Calculated properties

We ran r²SCAN+U on Fe3BO6 (Pnma) and found that its calculated direct band gap is 2.19 eV.